DFT results

DFT (PBEsol) predicts that RbMgCrF6 (P312) has a volume per atom of 15.9 Å³ per atom.
DFT (PBEsol) gives SrHOI (C2/m) a volume per atom of 23.1 Å³ per atom.